{"compound": "YbIrSb", "space_group": "Pnma", "method": "r²SCAN", "electronic density of states at the Fermi level N(E_F) [per eV per atom]": 1.48}
{"compound": "Rh8PdPt2", "space_group": "C2/m", "method": "r²SCAN", "electronic density of states at the Fermi level N(E_F) [per eV per atom]": 1.46}
{"compound": "NbFe2Pd6", "space_group": "C2/m", "method": "r²SCAN", "electronic density of states at the Fermi level N(E_F) [per eV per atom]": 0.64}
{"compound": "tetragonal Zr₃Si₂", "space_group": "P4/mbm, #127", "method": "r²SCAN", "electronic density of states at the Fermi level N(E_F) [per eV per atom]": 0.76}
{"compound": "orthorhombic CmFeC₂", "space_group": "Amm2, #38", "method": "r²SCAN", "electronic density of states at the Fermi level N(E_F) [per eV per atom]": 0.10}
{"compound": "orthorhombic Mg₂Hf₃Zn₂", "space_group": "Cmmm, #65", "method": "r²SCAN", "electronic density of states at the Fermi level N(E_F) [per eV per atom]": 0.62}
{"compound": "hexagonal Zr₅CoBi₃", "space_group": "P6₃/mcm, #193", "method": "r²SCAN", "electronic density of states at the Fermi level N(E_F) [per eV per atom]": 0.64}
{"compound": "orthorhombic Mg₅Pt₆Zn", "space_group": "Cmmm, #65", "method": "r²SCAN", "electronic density of states at the Fermi level N(E_F) [per eV per atom]": 0.20}
{"compound": "SrMgPd2In4", "space_group": "Amm2", "method": "r²SCAN", "electronic density of states at the Fermi level N(E_F) [per eV per atom]": 0.28}
{"compound": "orthorhombic ordered Ba₀.₅Sr₁.₅Ga", "space_group": "Pmc2₁, #26", "method": "r²SCAN", "electronic density of states at the Fermi level N(E_F) [per eV per atom]": 0.55}
{"compound": "orthorhombic ScTiCo₂Sb₂", "space_group": "Pmn2₁, #31", "method": "r²SCAN", "electronic density of states at the Fermi level N(E_F) [per eV per atom]": 0.99}
{"compound": "Mg2RhPt", "space_group": "P4/mmm", "method": "r²SCAN", "electronic density of states at the Fermi level N(E_F) [per eV per atom]": 0.31}
{"compound": "tetragonal Nb₂CuZn", "space_group": "P4/mmm, #123", "method": "r²SCAN", "electronic density of states at the Fermi level N(E_F) [per eV per atom]": 0.83}
{"compound": "tetragonal Mn₂Pt₃Zn", "space_group": "P4/mmm, #123", "method": "r²SCAN", "electronic density of states at the Fermi level N(E_F) [per eV per atom]": 0.20}
{"compound": "MgPd14Sn", "space_group": "P4/mmm", "method": "r²SCAN", "electronic density of states at the Fermi level N(E_F) [per eV per atom]": 1.05}
{"compound": "hexagonal Er₂Mn₁₂P₇", "space_group": "P6̄, #174", "method": "r²SCAN", "electronic density of states at the Fermi level N(E_F) [per eV per atom]": 0.54}
{"compound": "orthorhombic LaFe₄Al", "space_group": "Cmmm, #65", "method": "r²SCAN", "electronic density of states at the Fermi level N(E_F) [per eV per atom]": 0.61}
{"compound": "orthorhombic Zr₂Rh₅As", "space_group": "Pbam, #55", "method": "r²SCAN", "electronic density of states at the Fermi level N(E_F) [per eV per atom]": 0.048}
{"compound": "orthorhombic BaNiIn₂", "space_group": "Cmcm, #63", "method": "r²SCAN", "electronic density of states at the Fermi level N(E_F) [per eV per atom]": 0.53}
{"compound": "ErPd2Ge", "space_group": "Pnma", "method": "r²SCAN", "electronic density of states at the Fermi level N(E_F) [per eV per atom]": 0.30}
{"compound": "rhombohedral Sc₃VFe₈", "space_group": "R3m, #160", "method": "r²SCAN", "electronic density of states at the Fermi level N(E_F) [per eV per atom]": 0.48}
{"compound": "tetragonal Ba₂MgAu₄Sb₃", "space_group": "P4̄m2, #115", "method": "r2SCAN+rVV10", "electronic density of states at the Fermi level N(E_F) [per eV per atom]": 0.33}
{"compound": "V3Ru3Si2", "space_group": "R3m", "method": "r²SCAN", "electronic density of states at the Fermi level N(E_F) [per eV per atom]": 0.42}
{"compound": "monoclinic La₃Pd₄Ga₇", "space_group": "C2/m, #12", "method": "r²SCAN", "electronic density of states at the Fermi level N(E_F) [per eV per atom]": 0.45}